First-principles data

At the HSE06 level, the (11-20) rhombohedral LaSeTeTl surface in R3m, rhombohedral (t_film = 4.5 Å) shows a surface energy of 0.38 J/m².
At the PBEsol level, the (100) tetragonal Ag3Cu4 surface in I4/mmm, tetragonal (t_film = 5.7 Å) shows a surface energy of 1.49 J/m².
At the r2SCAN level, a (100) slab of monoclinic calcium hexafluorotitanate (CaTiF6) in C2/m, monoclinic (t_film = 12.3 Å) shows a surface energy of 0.33 J/m².
At the r2SCAN level, the (110) surface of TiV2Ir in F-43m (6.4 Å film) shows a surface energy of 2.80 J/m².
According to LDA, the (11-20) trigonal Ir2O6Y surface in P-31m, trigonal (t_film = 10.4 Å) (remark: not the ground state; doubtful: it includes the strain energy of another functional's geometry) has a surface energy of 1.73 J/m².
According to PBEsol, the (100) monoclinic Cu2Sc2Zn3 surface in C2/m, monoclinic (t_film = 12.5 Å) has a surface energy of 1.52 J/m².
At the r2SCAN+rVV10 level, the (010) monoclinic AsS5Sc6 surface in C2/m, monoclinic (t_film = 11.0 Å) (remark: doubtful: it includes the strain energy of another functional's geometry) shows a surface energy of 1.29 J/m².
At the PBEsol level, the (111) cubic magnesium germanide surface (t_film = 7.4 Å) shows a surface energy of 0.65 J/m².
According to optPBE-vdW, the (010) orthorhombic CrN3Zr2 surface in Immm, orthorhombic (t_film = 9.0 Å) (remark: doubtful: it includes the strain energy of another functional's geometry) has a surface energy of 1.34 J/m².
At the r2SCAN level, the (001) monoclinic Ag2SeTe2 surface in C2/m, monoclinic (t_film = 17.1 Å) (remark: doubtful: it includes the strain energy of another functional's geometry) shows a surface energy of 0.59 J/m².
At the PET-MAD-S 1.6 (machine-learned potential) level, the (100) orthorhombic BiNb5 surface in Cmmm, orthorhombic (t_film = 4.6 Å) shows a surface energy of 1.79 J/m².
According to MACE-MPA-0 (machine-learned potential), the (001) monoclinic IrMgO4 surface in P2_1/c, monoclinic (t_film = 10.0 Å) has a surface energy of 0.98 J/m².
At the WC level, the (010) monoclinic MgRb2Se4Zn2 surface in C2/m, monoclinic (t_film = 8.0 Å) (remark: doubtful: it includes the strain energy of another functional's geometry) shows a surface energy of 0.56 J/m².
According to r2SCAN, the (100) surface of ZrTiN in Pmn21 (4.7 Å film) has a surface energy of 2.39 J/m².
At the OFR2 level, the (001) monoclinic AuPd3Sn surface in C2/c, monoclinic (t_film = 6.9 Å) (remark: doubtful: it includes the strain energy of another functional's geometry) shows a surface energy of 1.18 J/m².
At the HSE06 level, the (11-20) trigonal Co2NiPd3 surface in P3m1, trigonal (t_film = 6.6 Å) (remark: doubtful: it includes the strain energy of another functional's geometry) shows a surface energy of 1.51 J/m².
According to r2SCAN, the (100) tetragonal CuRhSb2Sr surface in P4/nmm, tetragonal (t_film = 4.5 Å) has a surface energy of 0.64 J/m².
At the r2SCAN+SOC level, the (110) surface of TiTaMoRh in F-43m (4.4 Å film) shows a surface energy of 2.55 J/m².
At the PBEsol level, the (010) monoclinic AsSc3Te2 surface in C2/c, monoclinic (t_film = 6.0 Å) shows a surface energy of 1.23 J/m².
At the PET-OMat-S (machine-learned potential) level, a (0001) slab of rhombohedral nickel subsulfide (Ni3S2) in R32, rhombohedral (t_film = 7.0 Å) shows a surface energy of 1.13 J/m².
At the PBEsol level, the (0001) rhombohedral V4W surface in R-3m, rhombohedral (t_film = 13.0 Å) shows a surface energy of 3.17 J/m².
According to PET-OMat-S (machine-learned potential), the (110) tetragonal Mg5Zn surface in P4/mmm, tetragonal (t_film = 8.9 Å) has a surface energy of 0.62 J/m².
At the MS-PBEl level, the (11-20) trigonal AgAu2InSb surface in P3m1, trigonal (t_film = 8.6 Å) (remark: doubtful: it includes the strain energy of another functional's geometry) shows a surface energy of 0.49 J/m².
According to r2SCAN, the (001) orthorhombic BaPdZn2 surface in Cmcm, orthorhombic (t_film = 3.8 Å) has a surface energy of 0.72 J/m².
At the r2SCAN level, the (100) orthorhombic Al4AsGaP4 surface in Imm2, orthorhombic (t_film = 7.8 Å) shows a surface energy of 0.98 J/m².
According to r2SCAN, the (100) monoclinic HgPb2S3 surface in C2/m, monoclinic (t_film = 12.0 Å) has a surface energy of 0.29 J/m².
At the r2SCAN+SOC level, the (010) orthorhombic Al5SrZn2 surface in Immm, orthorhombic (t_film = 7.3 Å) (remark: doubtful: it includes the strain energy of another functional's geometry) shows a surface energy of 0.90 J/m².
At the HSEsol level, the (110) surface of Ga4SiO8 in C2/m (8.5 Å film) (remark: doubtful: it includes the strain energy of another functional's geometry) shows a surface energy of 1.42 J/m².
At the PBEsol level, the (101) tetragonal Ba2Zn surface in I4/mcm, tetragonal (t_film = 8.2 Å) shows a surface energy of 0.42 J/m².
At the HSE06 level, the (110) monoclinic Au3CuIn surface in P2_1/c, monoclinic (t_film = 8.7 Å) (remark: doubtful: it includes the strain energy of another functional's geometry) shows a surface energy of 0.91 J/m².
According to LDA, the (001) wolframite-type magnesium molybdate surface (t_film = 7.3 Å) (remark: doubtful: it includes the strain energy of another functional's geometry) has a surface energy of 1.50 J/m².
At the r2SCAN+D3(BJ) level, the (100) orthorhombic InN4ScY2 surface in Pmm2, orthorhombic (t_film = 11.9 Å) shows a surface energy of 1.29 J/m².